Computed values

Task: estimate the rev-vdW-DF2 result for TaI adsorbed on the N-terminated (10-11) surface of ε-TaN.
Answer: shortest interfacial Ta–N bond, adsorbate Ta to surface N 1.99 Å, shortest bond between an Ta atom of the adsorbate and an Ta atom of the surface 2.82 Å and d(Ta–I) in the adsorbate 2.67 Å